Calculated properties

formula; system; functional; remark; result
free-standing (101) slab of tetragonal (P42/nmc) ZrO2 with 3 cation layers; indexed on a 3.6 × 3.6 × 5.2 Å cell, in-plane lattice relaxed, with areas as cut, bare; r2SCAN+rVV10; "not checked against measurements; the film left that phase as it relaxed, and what it became depends on the search; the k-mesh can miss a band edge"; "ionization energy averaged over both surfaces 7.61 eV; depth of the conduction band minimum below the vacuum level, averaged over both faces 3.26 eV; calculated band gap Eg (counting any surface states) 4.35 eV"
a free-standing (100) film of 6 cation layers cut from non-polar orthorhombic (Pbcn) HfO2; indexed on a 4.9 × 5.7 × 5.2 Å cell, with 1 H2O taken up on each face per 30 Å² cell; one-shot HSE06 on r2SCAN+rVV10 orbitals and geometries; "not checked against measurements; sensitive to the arrangement of H; the k-mesh can miss a band edge"; "ionization energy averaged over both surfaces 7.92 eV; depth of the conduction band minimum below the vacuum level, averaged over both faces 1.89 eV; calculated band gap Eg (counting any surface states) 6.04 eV"
unsupported 6-cation-layer Hf0.5Zr0.5O2 (001) slab cleaved from the monoclinic P21/c phase; Hf and Zr in alternate planes, with 1 × (O added as a peroxide) on each face per 27 Å² cell; r2SCAN+rVV10; "the same calculation in HSE06 missed its lab check; the k-mesh can miss a band edge"; "bulk-referenced ionization potential on the side with the higher vacuum level 7.88 eV; depth of the bulk valence band maximum below the lower of the two surface vacuum levels 7.54 eV"